Simulation summary

Within r2SCAN+rVV10, a surface O atom (bonded to 3 Al, and to Hf of the adsorbate; 0.2 Å below the adsorbate-free surface's top heavy atom; one of 2 alike) beside the adsorbed product of the step HfCl3* → HfCl2* + Cl* (earlier: HfCl4 dissociates at its bond to Cl) on bare α-Al2O3(0001) (coverage 0.73 per nm²) (remark: the product may have lower forms) is found to have a shortest O–Al bond length of 1.85 angstrom, a max. O-Al bond distance of 1.96 angstrom and a length of the O-Hf bond to the adsorbed species of 2.07 angstrom.